First-principles data

crystal & theory & remark & thermodynamic threshold (T = 0 K) [eV] \\
\hline
gas-phase dissociative ionization e⁻ + AlMe2(SMe) → AlMe2 + SMe⁺ + 2 e⁻ & PBE0-D3(BJ)//ωB97X-D3(BJ) & not checked against measurements & 12.92 \\
reaction MgClI(g) + e⁻ → MgCl⁻(g) + I(g) & PBE0-D3(BJ)//ωB97X-D3(BJ) & not checked against measurements & 1.82 \\
the gas-phase dissociative electron attachment e⁻ + Si(tBu)Cl2 → SiCl2 + tBu⁻ & B2GP-PLYP-D3(BJ)//ωB97X-D3(BJ) & not checked against measurements & 1.88 \\
gas-phase dissociative ionization e⁻ + SiMe2Cl2 → SiMeCl2⁺ + CH3 + 2 e⁻ & CCSD(T)//ωB97X-D3(BJ) & not checked against measurements & 11.25 \\